Computed values

| formula | case | method | remark | result |
|---|---|---|---|---|
| Si(100)-(2×1):H with one H on each dimer atom | etch step (*Si)2(*SiH)SiF + HF(g) + HF(g) → (*Si)2SiF2 + *SiH2 + HF(g) (HF breaking the Si-Si dimer bond, with a second HF as the proton's relay), 1.18 nm² surface cell | rev-vdW-DF2//r2SCAN+rVV10 | not checked against measurements; other bonds change too | reaction energy to the adsorbed products, referenced to the separated reactants, excluding desorption 0.09 eV |
| dissociation of adsorbed SiH3Cl into adsorbed SiH2Cl and H on F-covered, Si-terminated tetragonal MoSi2(112) (14.5 F nm⁻²) | surface cell area 1.24 nm² | optB88-vdW//rev-vdW-DF2 | not checked against measurements; the surface itself rearranges; the layer rearranges into a higher form than its reference, and a lower one may exist; the layer has a lower arrangement that the search missed; may include a further rebuilding of the surface | ΔEr (each adsorbed species calculated separately) 0.03 eV |
| amorphous SiO2 with 4.1 OH per nm², carrying the product of O-H* + Ru(C6H6)(chd) → O-Ru(C6H6)(chd·H)* | reaction Ru(C6H6)(chd·H)* + H2 → RuH(C6H6)* + chd·H2, 1.45 nm² cell | optB88-vdW//r2SCAN+rVV10 | not checked against measurements; one patch of a glass that a learned potential made; the precursor's own reaction is doubtful; the reference surface relaxed to a lower form; the slab has a lower form | reaction energy to the adsorbed products, relative to the separated reactants 0.41 eV; reaction energy to the fully separated products, referenced to the separated reactants 1.07 eV; desorption energy of the gaseous by-product 0.67 eV |
| the reaction AlH(Cp)* → Al(Cp)* + H* on Al-terminated γ-TiAl(110) | - | RPBE//rev-vdW-DF2 | this method puts whole depositions too far uphill | ΔEr (each adsorbed species calculated separately) -0.49 eV |
| the reaction Ti(N(CH3)2)(NH2)* → Ti(NH2)* + N(CH3)2* on N/Ti-terminated TiN(100) | - | rev-vdW-DF2 | this method puts whole depositions too far uphill | ΔEr (each adsorbed species calculated separately) 1.75 eV |
| OH-terminated disordered RuO2 layer on Ru(0001) at 3.8 OH/nm², modelling native ruthenium oxide | reaction Ru(EtCp)2 → C14H17Ru* + H* (by C-H scission; Ru(EtCp)2 = bis(ethylcyclopentadienyl)ruthenium) at a full inhibitor layer of (dimethylamino)trimethylsilane (bound by SiMe3(NMe2) + H* → SiC3H9* + C2H7N; 2.5 per nm²), 1.57 nm² supercell | optB88-vdW//r2SCAN+rVV10 | not checked against measurements; a product has no bond to the surface, and might desorb; its electronic state is in doubt; one patch of a glass that a learned potential made | reaction energy to the adsorbed products, relative to the separated reactants 1.26 eV |
| clean Mo(110) surface | reaction [C4H9S]* + Mo(cht)(CO)3 → [C4H9S]Mo(cht)(CO)2* + CO (Mo(cht)(CO)3 = tricarbonyl(cycloheptatriene)molybdenum) at a full inhibitor layer of butanethiol (bound by BuSH → C4H9S* + ½ H2; 5.9 per nm²), 1.54 nm² supercell | rev-vdW-DF2//r2SCAN+rVV10 | not checked against measurements; the separated products may be too high | reaction energy to the fully separated products, referenced to the separated reactants 2.70 eV |
| reaction RuO(cymene)* → RuO* + cymene* on Ru(10-15) | cymene: p-cymene | rev-vdW-DF2 | this method puts whole depositions too far uphill; a bond is so stretched that an adsorbate may be little more than its pieces | ΔEr (each adsorbed species calculated separately) -0.39 eV |
| elementary step cyclo[C(CH)CHCHCHCH]* → cyclo[C(C)CHCHCHCH]* + H* on the Ir(211) surface | - | rev-vdW-DF2 | not checked against measurements | ΔEr (each adsorbed species calculated separately) -0.51 eV |
| Ge monolayer on Si(001)-(2×1), bare except at the reaction site | reaction GeH3* → GeH2* + H* (decomposition of an adsorbed fragment; the group's H moves to a surface Ge atom that is three or more bonds from its site, and its Ge atom bonds to a surface Ge atom that is two bonds from its site) at the two atoms of one dimer (Ge-GeH3 and Ge-H), 2.36 nm² surface cell | r2SCAN+rVV10 | not checked against measurements; a state with two lone dangling bonds may have a lower, spin-polarized form | reaction energy (ΔE_rxn) -0.09 eV |
| decomposition of adsorbed CCC to adsorbed C2 and adsorbed atomic carbon on Al/Ni-terminated NiAl(110) | - | rev-vdW-DF2 | not checked against measurements | ΔEr (each adsorbed species calculated separately) -0.39 eV |
| clean Si(001)-(2×1) surface | reaction 2 Sb (top layer) → Sb2(g) + a dimer vacancy (desorption of a group V dimer) at the two atoms of one dimer (bare Sb and bare Sb), 2.36 nm² surface cell | rev-vdW-DF2//r2SCAN+rVV10 | not checked against measurements; its electronic state is in doubt | reaction energy to the separated products 5.21 eV |
| splitting of W(OH)Cl4* into co-products WCl4* and OH* on the (110) face of tungsten | - | rev-vdW-DF2 | this method puts whole depositions too far uphill | ΔEr (each adsorbed species calculated separately) -0.52 eV |
| reaction Mo((CH3)3CNH)((CH3)3CN)(NH3)* → Mo((CH3)3CN)2(NH3)* + H* on Mo/N-terminated β-Mo2N(001) | - | r2SCAN+rVV10//rev-vdW-DF2 | this method puts whole depositions too far uphill; the program warned about an electronic state | ΔEr (each adsorbed species calculated separately) -0.14 eV |
| non-crystalline SiC hydrogenated to 42 at.% H (cell formula Si40C44H60) | reaction Si-CH3 + HCl → Si-Cl + CH4 of one molecule with one Si-CH3 bond, at one 1.87 Å bond picked for a low transition state, with the attacked Si bonded to 1 H and 3 C, and the leaving C to 3 H and 1 Si at angles of 107°, 112° and 114° to the bond | r2SCAN+rVV10 | this method missed its lab check on reaction energies; the glass is a bond-switching model | overall reaction energy from the separated molecule and glass to the reacted glass and gaseous by-product (negative if exothermic) -1.23 eV |
| AlH(CH3)2Cl(ads) → AlH(CH3)2(ads) + Cl(ads) on RhAl(110) with mixed Al/Rh termination | - | optB88-vdW//rev-vdW-DF2 | this method puts whole depositions too far uphill; a bond is so stretched that an adsorbate may be little more than its pieces | ΔEr (each adsorbed species calculated separately) 0.01 eV |
| the reaction CH3CH* → CH3C* + H* on Si-terminated Mo5Si3(110) | - | optB88-vdW//rev-vdW-DF2 | not checked against measurements | ΔEr (each adsorbed species calculated separately) -0.31 eV |
| splitting of CH3NC(CH3)NCH2* into CH3CNCH2* + CH3N* on the mixed nickel/silicon-terminated NiSi(111) surface | - | r2SCAN+rVV10//rev-vdW-DF2 | not checked against measurements | ΔEr (each adsorbed species calculated separately) -0.37 eV |
| surface reaction CoCl2* + Si* → CoCl* + SiCl* on the Si-terminated CoSi2(111) surface | - | optB88-vdW//rev-vdW-DF2 | this method puts whole depositions too far uphill | ΔEr (each adsorbed species calculated separately) -0.29 eV |
| amorphous MoO3 with 4.1 OH/nm² (model of the native oxide on Mo) | reaction Hf(NMe2)4 → Hf(NMe2)3* + NMe2* (Hf(NMe2)4 = tetrakis(dimethylamido)hafnium) at a full inhibitor layer of acetic acid (bound by AcOH + OH* → C2H3O2* + H2O; 4.1 per nm²), less one molecule per cell,, 1.46 nm² supercell | r2SCAN+rVV10 | not checked against measurements; a structure isn't fully relaxed; one patch of a glass that a learned potential made; other bonds change too; the reference layer relaxed to a lower form | reaction energy to the adsorbed products, relative to the separated reactants -1.87 eV |
| dissociation of adsorbed NHN into adsorbed N2 and H on Rh(211) | - | RPBE//rev-vdW-DF2 | not checked against measurements | ΔEr (each adsorbed species calculated separately) -1.15 eV |
| bare Co(0001) | reaction Hf(NMe2)4 → Hf(NMe2)3* + NMe2* (Hf(NMe2)4 = tetrakis(dimethylamido)hafnium) at a full inhibitor layer of 3-hexyne (bound by hexyne → C6H9* + ½ H2; 3.4 per nm²), less one molecule per cell,, 1.47 nm² cell | optB88-vdW//r2SCAN+rVV10 | not checked against measurements | reaction energy to the adsorbed products, relative to the separated reactants 0.51 eV |
| reaction SiCl* → Cl* + Si* on Si/Ti-terminated Ti5Si3(0001) | - | r2SCAN+rVV10//rev-vdW-DF2 | not checked against measurements; run without spin, with rev-vdW-DF2's change with spin added; the program warned about an electronic state | ΔEr (each adsorbed species calculated separately) -1.60 eV |
| decomposition of surface-bound CH3CH to surface-bound CH3 and CH on silicon-terminated TaSi2(10-12) | - | RPBE//rev-vdW-DF2 | not checked against measurements | ΔEr (each adsorbed species calculated separately) -0.29 eV |
| decomposition of surface-bound Al(CH3)2F to surface-bound Al(CH3)F and CH3 on aluminum-terminated Al3Ti(110) | - | r2SCAN+rVV10//rev-vdW-DF2 | this method puts whole depositions too far uphill | ΔEr (each adsorbed species calculated separately) 0.09 eV |
| otherwise H-covered GaN(0001), strained by −1.5% in its plane | reaction CH3* + H* → CH4(g) (recombinative desorption) at two neighbouring top atoms (Ga-CH3 and Ga-H), H on three top atoms in four, 1.02 nm² cell | RPBE//r2SCAN+rVV10 | not checked against measurements | reaction energy to the separated products 1.42 eV; ΔE_rxn (adsorbed products, before desorption) 1.71 eV; desorption energy of the gaseous product -0.30 eV |
| 4H-polytype SiC, (0001) surface with bilayer steps, remaining dangling bonds terminated by H | reaction Cl* + H* → HCl(g) (recombinative desorption) at an atom of a step's edge and a top atom bonded to it (C-Cl and Si-H), 2.62 nm² surface cell | HSE06-D3(BJ)//r2SCAN+rVV10 with a ωB97M-V cluster correction | not checked against measurements; other bonds change too; the surface rearranged as it relaxed | reaction energy to the separated products 1.92 eV |
| amorphous Si44N62H26 (a model of SiN:H at 20 at.% H concentration) | reaction Si-H + H2O → Si-OH + H2 of one molecule with one Si-H bond, averaged over 3 representative bonds | rev-vdW-DF2 on r2SCAN+rVV10 geometries | the same calculation in r2SCAN+rVV10 missed its lab check on reaction energies; the glass is a bond-switching model | overall reaction energy from the separated molecule and glass to the reacted glass and gaseous by-product (negative if exothermic) -1.01 eV |
| the reaction Al(N(CH3)2)2(iPr-amd)* → Al(N(CH3)2)(iPr-amd)* + N(CH3)2* on Al/Co-terminated CoAl(110) | iPr-amd: N,N'-diisopropylacetamidinate | r2SCAN+rVV10//rev-vdW-DF2 | this method puts whole depositions too far uphill; the slab's lower magnetic state isn't used | ΔEr (each adsorbed species calculated separately) -1.07 eV |
| clean germanium-terminated silicon (001) surface, 2×1 | reaction Te (adatom) + Ge (top layer) → Te (top layer) + Ge (adatom) (an adatom's exchange into the top layer), 2.36 nm² surface cell | r2SCAN+rVV10 | not checked against measurements | reaction energy (ΔE_rxn) -0.28 eV |
| Nb(110) with 0.8×10¹⁴ F/cm² on its terrace | etch step *NbOF + *F → NbOF2(g) (the Nb is an adatom, and takes F from the terrace), 1.23 nm² surface cell | rev-vdW-DF2//r2SCAN+rVV10 | not checked against measurements; the open-shell product is less sure | reaction energy to the separated products 4.44 eV; product desorption energy 3.92 eV |
| hydroxylated monoclinic ZrO2(-111) with 4.5 bridging OH/nm² | reaction O-Zr(C5H5)(NMe2)2* + O → O-Zr(C5H5)(NMe2)(NMeCH2)* + OH (hydrogen abstraction by a radical; following O-H* + ZrCp(NMe2)3 → O-Zr(C5H5)(NMe2)2* + HNMe2; the grafted Zr is bonded to two O of the surface), 1.33 nm² surface cell | RPBE//r2SCAN+rVV10 | not checked against measurements | reaction energy with both reactants and products at infinite separation -1.11 eV |